At the r²SCAN level, an interstitial Ni atom in organosilicate glass (SiCOH) with CH3:Si = 1:1 (q = 0, average of the lowest-energy sites of the cells) (remark: this method missed its lab check; the glass is a bond-switching model) shows a dNN of Ni of 1.72 Å.
According to r²SCAN, 90° Shockley partial dislocation with an Ni interstitial in Ge (germanium) in No. 227 (Burgers vector 1/6⟨112⟩, line along ⟨110⟩, glide plane (111), core structure: glide set, with the double-period reconstruction, one defect per 16.1 Å of line) has a dNN(Ni) at the dislocation core, q = 0 of 2.26 Å, a Löwdin charge on Ni at the dislocation core in charge state 0 of 0.52 e, a distance of the lowest-energy site from the dislocation core centre, charge state 0 of 1.7 Å and an excess Voronoi volume of its most stable site in the clean dislocation core, for charge state 0 of 4.2 %.
At the r²SCAN level, Si-site Ni at the C core of the vacancy-type Frank partial dislocation in SiC (silicon carbide) in No. 186 (polytype 4H, Burgers vector b = 1/4[0001], line sense ⟨11-20⟩, fault lying in (0001), best core structure located, defects 12.3 Å apart along the core) shows a dNN(Ni) at the dislocation core, q = 0 of 1.87 Å, a Löwdin charge on Ni at the dislocation core in charge state 0 of 0.81 e, a distance of the lowest-energy site from the dislocation core centre, charge state 0 of 2.6 Å and an excess Voronoi volume of its most stable site in the clean dislocation core, for charge state 0 of 10.4 %.
At the r²SCAN level, an extra Ni atom in amorphous Al3O3N (charge +1, mean over cells' lowest sites) (remark: this method missed its lab check; a learned potential made the glass) shows a dNN of Ni of 1.94 Å.